DFT results

1. ZnS [Cm], Sb_S (site 1 of 5), 1 in every 15 substituted: GGA-PBEsol substitution energy 3.19 eV